DFT results

Within PET-OMat-S (machine-learned potential), Ga5N4As (Imm2) is found to have a bulk modulus of 129 GPa.